C2H5AgN2O5 [#14], (010) facet, Ag termination above O, from the bulk band edges / r²SCAN+rVV10 / electron affinity χ: 2.51 eV